First-principles data

| Formula | Symmetry | Case | Theory | Result |
|---|---|---|---|---|
| Mg4CaBa5 | P4/mmm | - | r2SCAN | volume 44.5 Å³ per atom |
| Pb2CdSnSe4 | R3m | (11-20) surface, 10.5 Å film | LDA | valence band maximum below the vacuum level 5.02 eV |
| ZrIrPtZn | I-4m2 | (100) surface, 10.2 Å film | MGGAC | work function 4.29 eV |
| CoMg4 | I4/m | lithium-on-magnesium substitution, sublattice concentration 1/20 | HSE06 | substitution energy E_sub 0.30 eV |